Simulation summary

trigonal HfSnS4 (space group P-3m1)
functional: HSE06
calculated energy gap: 1.72 eV

orthorhombic CdZn2S2Se (space group Imm2), lattice fixed to that of MgZn2S2Se
functional: GGA-PBEsol
calculated energy gap: 1.24 eV

tetragonal Ga2Al2PAs3 (space group P-4m2), +1% (001) biaxial strain, out-of-plane dimension fixed
functional: HSE06@PBE
calculated energy gap: 1.87 eV

SrMg2P2 (space group P-3m1), on the lattice of SrMg2As2
functional: PBEsol+D3(BJ)
m_h* (harmonic average over directions): 0.319 m_0